When a free-standing (101) film of 5 cation layers cut from tetragonal (P42/nmc) ZrO2 (indexed on a 3.6 × 3.6 × 5.2 Å cell, at -1.5% biaxial strain, bare) is calculated with r2SCAN+rVV10 (remark: the same calculation in HSE06 missed its lab check; the k-mesh can miss a band edge), the depth of the bulk valence band maximum below the average of the two surface vacuum levels is 7.68 eV.
When a Pca2_1 Hf0.5Zr0.5O2 (111) slab in vacuum (5 cation layers) (polar axis c, Hf and Zr in alternate planes, with 1 × (Cl⁻ added on the positive face and H⁺ added on the negative face) per 45 Å² cell) is calculated with r2SCAN+rVV10 (remark: the same calculation in HSE06 missed its lab check; sensitive to the arrangement of H; the k-mesh can miss a band edge), the bulk-referenced ionization potential of the positively polarized surface is 7.87 eV and the ionisation energy I from bulk E_v at the surface with negative bound charge is 6.44 eV.
When a freestanding (-101)-oriented monoclinic HfO2 (P21/c) thin film with a thickness of 8 cation layers (with 3 × (O replaced by 2 F) on each face per 35 Å² cell) is calculated with r2SCAN+rVV10 (remark: not checked against measurements; the k-mesh can miss a band edge), the mean ionization potential (IP) of the top and bottom surfaces is 8.50 eV, the mean electron affinity of the two faces is 3.76 eV and the computed energy band gap (counting any surface states) is 4.73 eV.